First-principles data

m-zirconium(IV) oxide, Y_Zr–Ta_Zr pair, charge +1, spin 1/2, about C1 symmetry, nucleus: O with 2 Zr at 2.17 to 2.19 Å and 1 Y at 2.36 Å, with the most spin; HSE06 hybrid DFT; p-orbital spin population in the atom's PAW sphere: 0.657 electrons
sapphire (aluminum(III) oxide), C_O–C_O pair, charge -1, spin 1/2, about C1 symmetry, nucleus: O with 4 Al at 1.87 to 1.93 Å, 2.81 Å from the atom with the most spin; HSE06 hybrid DFT; p-orbital spin population in the atom's PAW sphere: 0.011 electrons
monoclinic HfO2 [P21/c], Lu on Hf's site next to interstitial Li, charge +1, spin 1/2, about C1 symmetry, nucleus: O with 2 Hf at 2.14 to 2.16 Å and 1 Lu at 2.31 Å, with the most spin; HSE06 hybrid DFT; p-orbital spin population in the atom's PAW sphere: 0.628 electrons
wurtzite AlN [P63mc], Y on Al's site next to a vacancy of Al, charge -2, spin 1/2, about Cs symmetry, nucleus: N with 3 Al at 1.80 to 1.82 Å, 3.44 Å from the atom with the most spin, mean of 2 alike; HSE06 hybrid DFT; p-orbital spin population in the atom's PAW sphere: 0.011 electrons
HfZrO4 [Pc], C on O's site next to Ti on Hf's site, polar orthorhombic phase, Hf and Zr in alternate (001) planes, charge -1, spin 1/2, on the O site with 2 Hf and 1 Zr at a mean 2.11 Å, about C1 symmetry, nucleus: O with 1 Hf at 2.02 Å, 1 Ti at 2.09 Å and 1 Zr at 2.14 Å, 2.67 Å from the atom with the most spin; HSE06 hybrid DFT (remark: this charge is never the stable one); p-orbital spin population in the atom's PAW sphere: 0.029 electrons
HfSiO4 [I41/amd], P on Si's site next to P on Si's site, charge -1, spin 1/2, about C1 symmetry, nucleus: O with 1 P at 1.72 Å and 2 Hf at 2.11 to 2.12 Å, 1.72 Å from the atom with the most spin, the lower in isotropic coupling's size of 2 such; HSE06 hybrid DFT (remark: this charge is never the stable one); p-orbital spin population in the atom's PAW sphere: 0.062 electrons
h-boron nitride, Be_B–Be_B pair, at the measured lattice, charge 0, spin 1, about C1 symmetry, nucleus: Be with 3 N at 1.60 to 1.65 Å, part of the defect, 1.6 Å from the atom with the most spin; HSE06 hybrid DFT; p-orbital spin population in the atom's PAW sphere: 0.003 electrons